Calculated properties

[DFT (r2SCAN)] RbPtTeO6 (P312): magnetisation = 0.077 T, spin polarisation at Fermi level = -99 %
[DFT (r2SCAN)] SrNi2Zn (R3m): resistivity times mean free path along worst axis = 36.0 ×10⁻¹⁶ Ω m²
[r2SCAN+rVV10] BaYb2I6 (P-31m): energy of formation = -1.8 eV per atom
[DFT (r2SCAN)] HfCuGaAl (Pmmm): wavelength (dip in reflectance) = 570 nm, reflectance (dip in reflectance) = 47 %